First-principles data

Calculations on a Zn atom (with a share of the trapped electrons; neighbours O at 1.96, 1.99 and 2.08 Å; nearest metal Zn at 2.44 Å; 1.65 Å from the defect) at an O vacancy (charge 0; the missing O was bonded to 3 Zn; nearest metals Zn at 1.5 Å, Zn at 1.7 Å, Zn at 1.7 Å, Zn at 2.9 Å and Zn at 3.2 Å) in amorphous indium-zinc oxide (1:2 In:Zn) with DFT (r2SCAN) (remark: a learned potential made the glass) yield a change in s-orbital occupation in the atomic sphere relative to the same atom in the defect-free structure of 0.04.
With DFT (r2SCAN), we obtain for a Ga atom (with a share of the trapped electrons; neighbours O at 1.85, 1.92 and 1.97 Å; nearest metal Ga at 2.37 Å; 1.68 Å from the defect) at an O vacancy (charge 0; the missing O was bonded to 3 Ga; nearest metals Ga at 1.6 Å, Ga at 1.7 Å, Zn at 3.4 Å, Zn at 3.4 Å and Ga at 3.5 Å) in amorphous gallium-zinc oxide (2:1 Ga:Zn) (remark: a learned potential made the glass; includes a lasting rearrangement of the glass) a change in s-orbital occupation in the atomic sphere relative to the same atom in the defect-free structure of 0.12.
With DFT (r2SCAN), we obtain for an In atom (with a share of the trapped electrons; neighbours O at 2.12, 2.22, 2.27 and 2.33 Å; nearest metal In at 2.86 Å; 1.78 Å from the defect) at an O vacancy holding one H (charge -1; as H on metal; the missing O was bonded to 2 In and 1 Zn; nearest metals In at 1.8 Å, In at 1.9 Å, Zn at 2.2 Å, Ga at 3.3 Å and Zn at 3.5 Å) in amorphous InGaZnO4 quenched at 3 K/ps (remark: a learned potential made the glass; it may ionize in a larger cell; metals trap two of the electrons, and in HSE06 such forms are almost never as stable as charge +1) a change in s-orbital occupation in the atomic sphere relative to the same atom in the defect-free structure of 0.13.
With DFT (r2SCAN), we obtain for an In atom (with a share of the trapped electrons; neighbours O at 2.06, 2.16 and 2.19 Å; nearest metal Ga at 2.66 Å; 1.88 Å from the defect) at an O vacancy holding one H (charge -1; as H on metal; the missing O was bonded to 1 In, 1 Ga and 1 Zn; nearest metals Ga at 1.5 Å, In at 1.9 Å, Zn at 2.4 Å, Ga at 3.4 Å and Ga at 3.6 Å) in a-In–Ga–Zn–O with cation ratio In:Ga:Zn = 2:1:1 (remark: a learned potential made the glass; it may ionize in a larger cell; metals trap two of the electrons, and in HSE06 such forms are almost never as stable as charge +1) a change in s-orbital occupation in the atomic sphere relative to the same atom in the defect-free structure of 0.13.
With DFT (r2SCAN), we obtain for an In atom (with a share of the trapped electrons; neighbours O at 2.06, 2.28, 2.43 and 2.48 Å; nearest metal Ga at 2.70 Å; 1.53 Å from the defect) at an O vacancy (charge 0; the missing O was bonded to 1 In and 2 Ga; nearest metals Ga at 1.5 Å, In at 1.5 Å, Ga at 2.5 Å, Ga at 3.3 Å and In at 3.4 Å) in amorphous indium-gallium oxide (1:2 In:Ga) (remark: a learned potential made the glass) a change in s-orbital occupation in the atomic sphere relative to the same atom in the defect-free structure of 0.13.
Calculations on an In atom (with a share of the trapped electrons; neighbours O at 2.09, 2.16, 2.25 and 2.28 Å; nearest metal In at 2.84 Å; 1.96 Å from the defect) at an O vacancy (charge 0; the missing O was bonded to 4 In; nearest metals In at 1.4 Å, In at 2.0 Å, In at 2.4 Å, In at 2.8 Å and Zn at 3.7 Å) in amorphous indium-zinc oxide (2:1 In:Zn) with DFT (r2SCAN) (remark: a learned potential made the glass) yield a change in s-orbital occupation in the atomic sphere relative to the same atom in the defect-free structure of 0.10.
With DFT (r2SCAN), we obtain for a Zn atom (with a share of the trapped electrons; neighbours O at 1.96 and 2.00 Å; H at 2.09 Å; nearest metal Zn at 2.46 Å; 1.55 Å from the defect) at an O vacancy holding one H (charge -1; as H on metal; the missing O was bonded to 4 Zn; nearest metals Zn at 1.6 Å, Zn at 1.8 Å, Zn at 2.1 Å, Zn at 2.3 Å and Zn at 3.1 Å) in amorphous Ga-Zn oxide (Ga:Zn = 1:5) (remark: a learned potential made the glass; it may ionize in a larger cell; metals trap two of the electrons, and in HSE06 such forms are almost never as stable as charge +1) a change in s-orbital occupation in the atomic sphere relative to the same atom in the defect-free structure of 0.08.
With DFT (r2SCAN), we obtain for a Zn atom (with a share of the trapped electrons; neighbours O at 1.92, 2.04 and 2.36 Å; nearest metal Zn at 2.43 Å; 1.55 Å from the defect) at an O vacancy with one H 2.4 Å away (charge -1; as H on metal; the missing O was bonded to 1 In and 2 Zn; the metals nearest to the vacant site are Zn at 1.5 Å, Zn at 1.6 Å, In at 2.4 Å, Zn at 2.8 Å and Zn at 2.9 Å) in amorphous In-Ga-Zn oxide (In:Ga:Zn = 5:1:6) (remark: a learned potential made the glass; it may ionize in a larger cell; metals trap two of the electrons, and in HSE06 such forms are almost never as stable as charge +1) a change in s-orbital occupation in the atomic sphere relative to the same atom in the defect-free structure of 0.09.
Calculations on a Zn atom (with a share of the trapped electrons; neighbours O at 1.90, 2.10 and 2.14 Å; nearest metal Zn at 2.44 Å; 2.01 Å from the defect) at an O vacancy (charge 0; the missing O was bonded to 1 In and 3 Zn; nearest metals Zn at 1.5 Å, Zn at 2.0 Å, Zn at 2.4 Å, In at 2.5 Å and Zn at 3.1 Å) in amorphous indium-zinc oxide (1:5 In:Zn) with DFT (r2SCAN) (remark: a learned potential made the glass) yield a change in s-orbital occupation in the atomic sphere relative to the same atom in the defect-free structure of 0.07.
Calculations on a Zn atom (with a share of the trapped electrons; neighbours O at 1.91, 1.97 and 2.05 Å; nearest metal In at 2.52 Å; 4.36 Å from the defect) at interstitial H (charge -1; as a hydroxyl; nearest metals In at 2.4 Å, In at 2.7 Å, In at 2.7 Å, In at 3.0 Å and Ga at 3.2 Å) in a-In–Ga–Zn–O with cation ratio In:Ga:Zn = 3:1:1 with DFT (r2SCAN) (remark: a learned potential made the glass; the structure isn't a minimum in HSE06; it may ionize in a larger cell; metals trap two of the electrons, and in HSE06 such forms are almost never as stable as charge +1) yield a change in s-orbital occupation in the atomic sphere relative to the same atom in the defect-free structure of 0.10.
With DFT (r2SCAN), we obtain for an In atom (with a share of the trapped electrons; neighbours O at 2.16, 2.16, 2.22 and 2.35 Å; nearest metal Ga at 2.66 Å; 5.17 Å from the defect) at interstitial H (charge -1; as a hydroxyl; nearest metals Ga at 2.5 Å, In at 2.7 Å, Ga at 2.7 Å, Ga at 2.9 Å and Ga at 2.9 Å) in amorphous indium-gallium oxide (1:5 In:Ga) (remark: a learned potential made the glass; metals trap two of the electrons, and in HSE06 such forms are almost never as stable as charge +1) a change in s-orbital occupation in the atomic sphere relative to the same atom in the defect-free structure of 0.14.
With DFT (r2SCAN), we obtain for a Zn atom (with a share of the trapped electrons; neighbours O at 1.96, 2.08 and 2.09 Å; nearest metal Zn at 2.39 Å; 1.78 Å from the defect) at an O vacancy holding one H (charge -1; as H on metal; the missing O was bonded to 1 Ga and 3 Zn; nearest metals Zn at 1.7 Å, Ga at 1.7 Å, Zn at 1.8 Å, Zn at 2.1 Å and Zn at 3.7 Å) in amorphous gallium-zinc oxide (1:1 Ga:Zn) (remark: a learned potential made the glass; it may ionize in a larger cell; metals trap two of the electrons) a change in s-orbital occupation in the atomic sphere relative to the same atom in the defect-free structure of 0.09.
Calculations on a Zn atom (with a share of the trapped electrons; neighbours O at 1.85, 1.85 and 1.99 Å; nearest metal Ga at 2.83 Å; 2.65 Å from the defect) at an O vacancy (charge 0; the missing O was bonded to 4 Zn; nearest metals Zn at 1.6 Å, Zn at 1.8 Å, Zn at 1.9 Å, Zn at 2.6 Å and Ga at 3.5 Å) in a-In–Ga–Zn–O with cation ratio In:Ga:Zn = 1:3:6 with DFT (r2SCAN) (remark: a learned potential made the glass) yield a change in s-orbital occupation in the atomic sphere relative to the same atom in the defect-free structure of 0.07.
With DFT (r2SCAN), we obtain for an In atom (with a share of the trapped electrons; neighbours O at 2.06, 2.10, 2.15 and 2.35 Å; nearest metal In at 2.97 Å; 1.94 Å from the defect) at an O vacancy (charge 0; the missing O was bonded to 4 In; nearest metals In at 1.6 Å, In at 1.9 Å, In at 2.0 Å, In at 2.7 Å and In at 3.6 Å) in a-In–Ga–Zn–O with cation ratio In:Ga:Zn = 4:1:1 (remark: a learned potential made the glass) a change in s-orbital occupation in the atomic sphere relative to the same atom in the defect-free structure of 0.05.
With DFT (r2SCAN), we obtain for an In atom (with a share of the trapped electrons; neighbours O at 2.14, 2.18, 2.20 and 2.51 Å; nearest metal Ga at 2.67 Å; 1.65 Å from the defect) at an O vacancy (charge 0; the missing O was bonded to 1 In and 2 Ga; nearest metals Ga at 1.5 Å, In at 1.6 Å, Ga at 2.6 Å, Ga at 3.3 Å and In at 3.4 Å) in amorphous In-Ga oxide (In:Ga = 1:1) (remark: a learned potential made the glass) a change in s-orbital occupation in the atomic sphere relative to the same atom in the defect-free structure of 0.13.
With DFT (r2SCAN), we obtain for a Ga atom (with a share of the trapped electrons; neighbours O at 1.91, 1.96 and 2.01 Å; nearest metal In at 2.78 Å; 1.56 Å from the defect) at an O vacancy with one H 2.2 Å away (charge -1; as H on metal; the missing O was bonded to 3 In and 1 Ga; the metals nearest to the vacant site are Ga at 1.6 Å, In at 2.2 Å, In at 2.5 Å, In at 2.5 Å and Ga at 3.4 Å) in a-In–Ga–Zn–O with cation ratio In:Ga:Zn = 2:1:2 (remark: a learned potential made the glass; it may ionize in a larger cell; metals trap two of the electrons, and in HSE06 such forms are almost never as stable as charge +1) a change in s-orbital occupation in the atomic sphere relative to the same atom in the defect-free structure of 0.15.
Calculations on a Ga atom (with a share of the trapped electrons; neighbours O at 1.85, 1.87 and 2.06 Å; nearest metal Ga at 2.47 Å; 1.79 Å from the defect) at an O vacancy holding one H (charge -1; as H on metal; the missing O was bonded to 1 In, 2 Ga and 1 Zn; nearest metals Ga at 1.6 Å, Ga at 1.8 Å, Zn at 2.5 Å, In at 2.8 Å and Ga at 3.3 Å) in amorphous In-Ga-Zn oxide (In:Ga:Zn = 2:3:1) with DFT (r2SCAN) (remark: a learned potential made the glass; metals trap two of the electrons, and in HSE06 such forms are almost never as stable as charge +1) yield a change in s-orbital occupation in the atomic sphere relative to the same atom in the defect-free structure of 0.11.
With DFT (r2SCAN), we obtain for an In atom (with a share of the trapped electrons; neighbours O at 2.19, 2.23, 2.28, 2.35 and 2.39 Å; nearest metal Zn at 2.67 Å; 1.93 Å from the defect) at an O vacancy holding one H (charge -1; as H on metal; the missing O was bonded to 2 In and 2 Zn; nearest metals Zn at 1.9 Å, In at 1.9 Å, Zn at 2.1 Å, In at 2.4 Å and Zn at 2.7 Å) in amorphous indium-zinc oxide (1:3 In:Zn) (remark: a learned potential made the glass; it may ionize in a larger cell; metals trap two of the electrons, and in HSE06 such forms are almost never as stable as charge +1) a change in s-orbital occupation in the atomic sphere relative to the same atom in the defect-free structure of 0.12.